{"compound": "Ta2NbW5", "space_group": "Pmm2, no. 25", "system": "neutral W on the Nb site, 32-atom cell, from the pure elements", "method": "SOGGA", "remark": "doubtful: it includes the strain energy of another functional's geometry", "formation energy [eV]": 0.11}
{"compound": "Pt2AuCu5", "space_group": "I4/mmm, no. 139", "system": "neutral missing Cu atom (next to 2 Au, 6 Cu and 4 Pt), 32-atom cell, from the pure elements", "method": "PBEsol", "formation energy [eV]": 1.35}
{"compound": "BaMg11Zn", "space_group": "C2/m, no. 12", "system": "neutral missing Ba atom, 52-atom cell, from the pure elements", "method": "MACE-MPA-0 (machine-learned potential)", "formation energy [eV]": 2.43}
{"compound": "Y2NCl3", "space_group": "Pbcn, no. 60", "system": "neutral missing N atom, 24-atom cell, from the pure elements", "method": "r²SCAN", "formation energy [eV]": 4.99}
{"compound": "NbNi14Zn", "space_group": "P4/mmm, no. 123", "system": "neutral Zn on the Ni site (site 3 of 5), 32-atom cell, from the pure elements", "method": "r²SCAN", "formation energy [eV]": -0.38}
{"compound": "Ca3Mg2Cu2P4", "space_group": "P-3m1, no. 164", "system": "neutral Ca on the Mg site, 33-atom cell, from the pure elements", "method": "SevenNet-0 (machine-learned potential)", "formation energy [eV]": 0.04}
{"compound": "chalcopyrite GaAlAs2", "space_group": "I-42d, no. 122", "system": "neutral Ga on the Al site, 40-atom cell, from the pure elements", "method": "r2SCAN+D4", "remark": "doubtful: it includes the strain energy of another functional's geometry", "formation energy [eV]": 0.33}
{"compound": "gallium selenide", "system": "neutral Se on the Ga site in a sheet, 36-atom cell, Ga-rich", "method": "PBEsol", "formation energy [eV]": 4.03}
{"compound": "PtAu", "space_group": "P4/nmm, no. 129", "system": "neutral N interstitial, 36-atom cell, Pt-rich", "method": "r2SCAN+rVV10", "remark": "doubtful", "formation energy [eV]": 2.93}
{"compound": "CuNiIrS4", "space_group": "Imma, no. 74", "system": "neutral Ni on the Ir site, 28-atom cell, from the pure elements", "method": "AM05", "remark": "doubtful: it includes the strain energy of another functional's geometry", "formation energy [eV]": 0.22}
{"compound": "In3GaSe4", "space_group": "R3m, no. 160", "system": "neutral missing Ga atom, 32-atom cell, from the pure elements", "method": "PBEsol+D3", "remark": "doubtful: it includes the strain energy of another functional's geometry", "formation energy [eV]": 2.48}
{"compound": "InGaAs2", "space_group": "R3", "system": "neutral As vacancy (site 1 of 4), 32-atom cell, from the pure elements", "method": "r2SCAN+rVV10", "formation energy [eV]": 2.94}
{"compound": "Sr2Au3Al4Sb", "space_group": "P-4m2, no. 115", "system": "neutral missing Au atom (4-fold site), 30-atom cell, from the pure elements", "method": "r²SCAN", "remark": "doubtful: it includes the strain energy of another functional's geometry", "formation energy [eV]": 0.82}
{"compound": "Cs2Au2SnS4", "space_group": "Fddd, no. 70", "system": "neutral missing Au atom, 36-atom cell, from the pure elements", "method": "PBEsol", "remark": "doubtful: it relaxed to a cell whose proportions differ from the given one's by over 8%", "formation energy [eV]": 1.55}
{"compound": "Sn2Si9C", "space_group": "P3m1, no. 156", "system": "neutral Si on the Sn site (next to 3 C and 1 Si), 36-atom cell, from the pure elements", "method": "HSE06", "remark": "doubtful: it includes the strain energy of another functional's geometry", "formation energy [eV]": 0.19}
{"compound": "Nb3GaC", "space_group": "Cmcm", "system": "neutral Nb vacancy (15-fold site), 30-atom cell, from the pure elements", "method": "PET-OMat-S (machine-learned potential)", "formation energy [eV]": 3.42}
{"compound": "CsCu4Se3", "space_group": "P4/mmm, no. 123", "system": "neutral missing Se atom (8-fold site), 32-atom cell, from the pure elements", "method": "PBEsol", "formation energy [eV]": 1.34}
{"compound": "Ru3Pt4NiAl4", "space_group": "Cm, no. 8", "system": "neutral missing Al atom (next to 3 Al, 4 Pt and 3 Ru), 36-atom cell, from the pure elements", "method": "r²SCAN", "formation energy [eV]": 1.70}
{"compound": "In6GaP5As2", "space_group": "Cm, no. 8", "system": "neutral Ga on the As site (site 2 of 2), 42-atom cell, from the pure elements", "method": "HSE06", "remark": "doubtful: it includes the strain energy of another functional's geometry", "formation energy [eV]": 2.31}
{"compound": "SrCaMgPAs", "space_group": "Cmc21, no. 36", "system": "neutral missing Sr atom, 60-atom cell, from the pure elements", "method": "PBEsol", "formation energy [eV]": 4.77}
{"compound": "Mg3Zn8Ga", "space_group": "Cm, no. 8", "system": "neutral missing Zn atom (site 2 of 6), 36-atom cell, from the pure elements", "method": "PET-OMAD-S (machine-learned potential)", "formation energy [eV]": 0.38}
{"compound": "BaCdOPo", "space_group": "P63mc, no. 186", "system": "neutral missing Po atom, 32-atom cell, from the pure elements", "method": "WC", "remark": "doubtful: it includes the strain energy of another functional's geometry", "formation energy [eV]": 1.59}
{"compound": "Nb6MoSn", "space_group": "Pm-3", "system": "neutral Nb vacancy, 32-atom cell, from the pure elements", "method": "r²SCAN", "formation energy [eV]": 3.28}
{"compound": "Ta3TiC3Si", "space_group": "Cm, no. 8", "system": "neutral missing C atom (next to 4 Ta and 1 Ti), 24-atom cell, from the pure elements", "method": "PBEsol", "formation energy [eV]": 1.73}
{"compound": "In6GaP4As3", "space_group": "P1, no. 1", "system": "neutral In on the P site (site 3 of 4), 28-atom cell, from the pure elements", "method": "MACE-MPA-0+D3(BJ) (machine-learned potential)", "formation energy [eV]": 1.70}
{"compound": "Pd7B3", "space_group": "P63mc, no. 186", "system": "neutral interstitial B, 40-atom cell, Pd-rich", "method": "rMS-RPBEl", "remark": "doubtful: it includes the strain energy of another functional's geometry", "formation energy [eV]": 2.03}
{"compound": "gallium(III) selenide", "space_group": "C2/m, no. 12", "system": "neutral missing Se atom (site 1 of 3), 30-atom cell, Ga-rich", "method": "r2SCAN+D4", "formation energy [eV]": 1.46}
{"compound": "yttrium fluoroselenide", "space_group": "Pnma, no. 62", "system": "neutral missing Y atom, 24-atom cell, from the pure elements", "method": "r²SCAN", "remark": "doubtful: it includes the strain energy of another functional's geometry", "formation energy [eV]": 8.95}
{"compound": "SnGe2C", "space_group": "P-6m2, no. 187", "system": "neutral Ge on the Sn site, 32-atom cell, from the pure elements", "method": "r²SCAN", "formation energy [eV]": 0.50}
{"compound": "Ir2PtCuAl8", "space_group": "P422", "system": "neutral Pt-on-Ir antisite (next to 8 Al and 2 Cu), 24-atom cell, from the pure elements", "method": "r²SCAN", "formation energy [eV]": 0.00}
{"compound": "Mo2NiAl9", "space_group": "P1, no. 1", "system": "neutral Mo on the Al site (site 5 of 5), 36-atom cell, from the pure elements", "method": "HSE06", "remark": "doubtful: it includes the strain energy of another functional's geometry", "formation energy [eV]": 0.61}
{"compound": "scandium(III) sulfide", "space_group": "R-3, no. 148", "system": "neutral missing Sc atom (site 1 of 3), 30-atom cell, S-rich", "method": "PBEsol", "formation energy [eV]": 3.29}